[PET-OMat-S (machine-learned potential)] Zr2NCl in P-6m2: mean atomic volume = 15.3 A^3/atom
[HSE06@PBE] ordered K0.5Cs0.5Cl0.5I0.5 in P4/mmm, under an applied pressure of 1 GPa: computed energy gap = 5.01 eV
[PET-MAD-S 1.6+D3(BJ) (machine-learned potential)] Pb1 Se4 Sn1 Zn1 in I-4: C11 = 40.37 GPa, C12 = 38.83 GPa, C13 = 18.75 GPa, C33 = 32.73 GPa, C44 = -19.47 GPa
[PBE] In1 Y1 Zn1 in Imma, uniaxial [010] strain of +1.5%: lattice constant a = 5.566 Å, length of lattice vector b = 6.052 Å, unit-cell edge length c = 8.041 Å, volumetric mass density = 6.599 g/cm^3, average nearest-neighbor distance = 2.984 Å, shortest center-to-vertex distance in the In coordination polyhedron = 2.875 Å